First-principles data

At the RPBE level, the orthorhombic Ni2O4Si(100) surface [Pnma, #62] (slab: large) shows a RPBE ΔE_ads(*F) of 0.545 eV.
At the RPBE level, orthorhombic Ga3Ti4Zn [Fmmm, #69] (slab: large) (remark: −2.02 eV and −2.21 eV on other faces) shows a RPBE ΔE_ads(*F) of -1.61 eV.